DFT results

We ran PBE0-D3(BJ)//ωB97X-D3(BJ) on gaseous Sn(nBu)Cl3 (name: butyltrichlorotin) (remark: not checked against measurements) and found that its IE_v is 10.25 eV, its adiabatic ionization energy is 9.58 eV, its EA (vertical) is 0.32 eV, its adiabatic electron affinity EA_ad is 1.74 eV and its first VDE of the corresponding monoanion is 3.15 eV. When gaseous MnO2Cl (name: chlorodioxomanganese) is calculated with PBE0-D3(BJ)//ωB97X-D3(BJ) (remark: not checked against measurements; the double hybrid and the other functionals disagree; a ground state's spin is unsure), the IE_v is 11.24 eV, the adiabatic ionization energy is 11.06 eV and the adiabatic electron affinity EA_ad is 3.46 eV. We ran ωB97M-V//ωB97X-D3(BJ) on gaseous Si(tBu)F3 (name: (tert-butyl)trifluorosilane) (remark: not checked against measurements) and found that its IE_v is 10.91 eV and its adiabatic ionization energy is 9.86 eV. We ran B2GP-PLYP-D3(BJ)//ωB97X-D3(BJ) on gaseous Bi(NMe2)3 (name: tris(dimethylamido)bismuth) (remark: not checked against measurements) and found that its IE_v is 7.22 eV, its adiabatic ionization energy is 6.85 eV, its adiabatic electron affinity EA_ad is 0.11 eV and its first VDE of the corresponding monoanion is 1.51 eV.